First-principles data

Formula, Symmetry, Functional, Remark, Result
SrCu9Al4, I4/mcm, r²SCAN, -, first-neighbor distance r(Cu–Cu) 2.48 angstrom; nearest-neighbour Cu–Al distance 2.50 angstrom; nearest-neighbour Sr–Al distance 3.41 angstrom
Cl6K2Rb3Tl, "C2/m, No. 12", r²SCAN+rVV10 shifted to the HSE06 gap, -, direct-transition absorption onset at α = 1 × 10⁴ cm⁻¹ 5.21 eV; calculated absorption onset relative to the band gap 0.03 eV; direct-transition absorption onset at α = 10 × 10⁴ cm⁻¹ 5.64 eV; α_dir(589 nm) 0.00 per μm; ideal solar cell efficiency for a 0.5 μm thick absorber with direct absorption only 0.0 %
CaCu4In, "F-43m, No. 216", r²SCAN, -, absorption cross section per unit volume of a small sphere in water from 400 to 700 nm 15 μm²/μm³; absorption cross section per unit volume of a small sphere in water from 700 to 1350 nm 6.0 μm²/μm³
MoSe4Ta, "P-6m2, No. 187", r²SCAN+rVV10, -, nearest-neighbour Mo–Se distance 2.54 angstrom; nearest-neighbour Ta–Se distance 2.58 angstrom
Bi4Si3O12, I-43d, r²SCAN, -, principal EFG component V_zz at the O site 6.65 ×10²¹ V/m²; η of the EFG at O 0.76; absolute value of eQV_zz/h at the oxygen nucleus 4.11 MHz; O NQR frequency ν_NQR (highest line) 1.13 MHz
Ce2P6Sr3Zr, "C2/m, No. 12", r²SCAN+rVV10, -, electron band mass 1.20 m_e
IrS4Y6, "Cmcm, No. 63", r²SCAN, -, Y 4d orbital occupancy per atom 2.1; centroid of the occupied Y 4d PDOS (E_F = 0) -3.13 eV; Ir 5d orbital occupancy per atom 8.0; centroid of the occupied Ir 5d PDOS (E_F = 0) -2.48 eV; S 3p orbital occupancy per atom 4.7; centroid of the occupied S 3p PDOS (E_F = 0) -5.33 eV
Ag3O4V, "Pmn21, No. 31", r²SCAN, elastically unstable, ρ 6.08 g/cm³
HInLi2O8P2, "P21, No. 4", r²SCAN, -, principal EFG component V_zz at the In site 4.57 ×10²¹ V/m²; η of the EFG at In 0.78; absolute value of eQV_zz/h at the indium nucleus 85.3 MHz; In NQR frequency ν_NQR (highest line) 13.5 MHz; principal EFG component V_zz at the H site 1.73 ×10²¹ V/m²; η of the EFG at H 0.17
Co3F14Na5, "P21/c, No. 14", r²SCAN+U, -, energy above hull (E_hull) 4 meV atom⁻¹; ρ 3.41 g/cm³
NiO9Rh2Sr3, "P-3m1, No. 164", r²SCAN+U, -, m(Ni) 1.67 μ_B; m(Rh) 0.98 μ_B
Cs3F7Mo, "P4/mbm, No. 127", HSE06, -, calculated lowest direct bandgap 2.30 eV